Calculated properties

- cubic NbVWMo (space group F-43m): DFT (r2SCAN) CIELAB lightness L* 81, CIELAB red-green coordinate a* 0.00, yellowness (b*) 0.00, C* 0.00
- orthorhombic Mg2PdAg5 (space group Pbam): DFT (r2SCAN) CIELAB lightness L* 91, CIELAB red-green coordinate a* -2, yellowness (b*) 26, C* 26
- BaSr2Ga2Sn2 (space group Immm): DFT (r2SCAN) CIELAB lightness L* 73, CIELAB red-green coordinate a* -3, yellowness (b*) -1, C* 3
- rhombohedral Mg8Ag6Zn (space group R-3): DFT (r2SCAN) CIELAB lightness L* 87, CIELAB red-green coordinate a* 0.00, yellowness (b*) 6, C* 6
- hexagonal BaCu2Al3 (space group P6/mmm): DFT (r2SCAN) CIELAB lightness L* 85, CIELAB red-green coordinate a* -3, yellowness (b*) 8, C* 9
- hexagonal BaPt3Al2 (space group P6/mmm): DFT (r2SCAN) CIELAB lightness L* 85, CIELAB red-green coordinate a* -2, yellowness (b*) 9, C* 10
- Pd5ZnAl2 (space group I4/mmm): DFT (r2SCAN) CIELAB lightness L* 82, CIELAB red-green coordinate a* 1, yellowness (b*) 7, C* 7
- hexagonal La2Pd2GeSb (space group P-6m2): DFT (r2SCAN) CIELAB lightness L* 66, CIELAB red-green coordinate a* 9, yellowness (b*) -2, C* 9